## h-BN, B–O complex (B(N)–O(N)), at the experimental lattice parameters, charge state -1
r2SCAN results
remark: such values missed their lab check, which had only other elements
initial-state shift in B 1s core-electron binding energy (ΔCEBE) from its perfect-crystal value, for a single atom 0.8 Å from the defect center: -1.42 eV
initial-state shift in B 1s core-electron binding energy (ΔCEBE) from its perfect-crystal value, for a single atom 1.3 Å from the defect center: -6.69 eV
initial-state B 1s BE shift vs. pristine bulk (one atom at 2.0 Å from the defect center, lower-valued of 2 distinct environments there): -2.41 eV
initial-state ΔE_B(B 1s) w.r.t. perfect crystal (one atom at r = 2.0 Å from defect center, higher-valued of 2 site types at this r): 0.71 eV
initial-state B 1s core-level binding energy shift relative to pristine bulk for an atom 2.7 Å from the defect center (3rd highest value among 3 inequivalent site types at that distance): -2.50 eV
B 1s BE(defective) − BE(pristine), initial state only, single atom, 2nd highest value of 3 kinds of site at 2.7 Å from the defect centre: -1.51 eV